Simulation summary

Fe_Ga in GaN (spin-polarized, total moment 5 μB at charge state 0 and 4 μB at charge state -1) was studied in HSE06 hybrid DFT (remark: this level is far from its measurements), where its configuration-coordinate difference ΔQ between the q = 0 and q = -1 equilibrium geometries equals 0.88 amu^½ Å and its max. atomic displacement, 0/-1 equals 0.08 Å.
Within HISS, Pd_Hf in m-HfO2 (spin-polarized, total moment 1 μB at charge state +1 and 0 μB at charge state 0) is found to have a configuration-coordinate difference ΔQ between the q = +1 and q = 0 equilibrium geometries of 3.37 amu^½ Å and a max. atomic displacement, +1/0 of 0.17 Å.
N_C-H_i in 4H-CSi (C(k) site, total magnetization 1 μ_B (q = +1) and 0 μ_B (q = 0)) was studied in HSE06 hybrid DFT (remark: one charge is never the lowest (negative U)), where its configuration-coordinate difference ΔQ between the q = +1 and q = 0 equilibrium geometries equals 1.17 amu^½ Å and its max. atomic displacement, +1/0 equals 0.26 Å.
Interstitial vanadium (V, which isn't a vacancy) in zinc-blende SiGe (F-43m) (an ordered alloy, net spin 3 μB at charge +2 and 4 μB at charge +1) was studied in DD-r2SCAN, where its configuration-coordinate difference ΔQ between the q = +2 and q = +1 equilibrium geometries equals 0.47 amu^½ Å and its max. atomic displacement, +2/+1 equals 0.01 Å.
Within r2SCAN meta-GGA, Re_i in Si (spin-polarized, total moment 0 μB at charge state +1 and 1 μB at charge state 0) is found to have a configuration-coordinate difference ΔQ between the q = +1 and q = 0 equilibrium geometries of 0.45 amu^½ Å and a max. atomic displacement, +1/0 of 0.03 Å.
Y_Al-Va_Al in AlN (μ_tot(q = +1) = 2 μB, μ_tot(q = 0) = 3 μB, q = 0 in a metastable atomic configuration) was studied in HISS (remark: the same atoms are lower as another defect), where its configuration-coordinate difference ΔQ between the q = +1 and q = 0 equilibrium geometries equals 2.13 amu^½ Å and its max. atomic displacement, +1/0 equals 0.23 Å.
Within DD-r2SCAN, P_Si in alpha-quartz O2Si (μ_tot(q = 0) = 1 μB, μ_tot(q = -1) = 0 μB, q = -1 in a metastable atomic configuration) (remark: one charge is never the lowest (negative U)) is found to have a configuration-coordinate difference ΔQ between the q = 0 and q = -1 equilibrium geometries of 2.67 amu^½ Å and a max. atomic displacement, 0/-1 of 0.25 Å.
Within HISS, S_Ge in Ge (spin-polarized, total moment 0 μB at charge state +2 and 1 μB at charge state +1) is found to have a configuration-coordinate difference ΔQ between the q = +2 and q = +1 equilibrium geometries of 0.73 amu^½ Å and a max. atomic displacement, +2/+1 of 0.02 Å.
C_Si-H_i in β-N4Si3 (No. 176) (spin-polarized, total moment 0 μB at charge state -1 and 1 μB at charge state -2) was studied in r2SCAN meta-GGA (remark: it has rearranged away from the named sites; one charge is never the lowest (negative U)), where its configuration-coordinate difference ΔQ between the q = -1 and q = -2 equilibrium geometries equals 3.47 amu^½ Å and its max. atomic displacement, -1/-2 equals 0.64 Å.
Within DD-r2SCAN, Al on Zn's site next to a vacancy of O in InGaZnO4 (P2/m) (with its cations ordered, on the O site with 2 Ga + 2 Zn neighbours at a mean 2.03 Å, net spin 1 μB at charge +2 and 0 μB at charge +1, in a metastable form at charge +2) (remark: one charge is never the lowest (negative U); the pair isn't bound at some charges) is found to have a configuration-coordinate difference ΔQ between the q = +2 and q = +1 equilibrium geometries of 5.11 amu^½ Å and a max. atomic displacement, +2/+1 of 0.28 Å.
Within r2SCAN meta-GGA, Va_O in HfO4Si (No. 141) (spin-polarized, total moment 1 μB at charge state -1 and 0 μB at charge state -2) (remark: one charge is never the lowest (negative U); the spin is unsure; a lower electronic state was found) is found to have a configuration-coordinate difference ΔQ between the q = -1 and q = -2 equilibrium geometries of 3.33 amu^½ Å and a max. atomic displacement, -1/-2 of 0.23 Å.
Within DD-r2SCAN, Ga on As's site in CuAu-I ordered InGaAs2 (P-4m2) (net spin 0 μB at charge 0 and 1 μB at charge -1) is found to have a configuration-coordinate difference ΔQ between the q = 0 and q = -1 equilibrium geometries of 4.18 amu^½ Å and a max. atomic displacement, 0/-1 of 0.16 Å.